{"compound": "interstitial N2 in a-InGaZnO with In:Ga:Zn = 10:1:1", "system": "mean over sites beside voids", "method": "DD-PBE0", "remark": "a learned potential made the glass; not checked against measurements; a lower hop is often missed; one hop doesn't show how mobile it is", "lowest Em (single N2 hop, q = 0) [eV]": 1.31}
{"compound": "V_O defect in amorphous In-W-Zn oxide, In/W/Zn = 3/1/2", "system": "mean over 3 sites with 2 In + 2 Zn around the O site", "method": "HSE", "remark": "a learned potential made the glass; not checked against measurements", "lowest one-hop vacancy diffusion barrier, q = +2 [eV]": 0.96}
{"compound": "H_O in a-InSiO (In:Si = 5:1)", "system": "mean over 3 sites with 3 In around the site", "method": "HSE", "remark": "a learned potential made the glass; not checked against measurements; in r2SCAN it would probably ionise first at some sites", "lowest single-hop barrier from metal-bound H to hydroxyl, charge state +1 [eV]": 1.28}
{"compound": "interstitial O2 molecule in a-GaZnO with Ga:Zn = 2:1", "system": "mean over sites beside voids", "method": "r²SCAN", "remark": "a learned potential made the glass; not checked against measurements; it may sooner change its charge at most sites; a lower hop is often missed; one hop doesn't show how mobile it is", "lowest Em (single O2 hop, q = 0) [eV]": 1.44}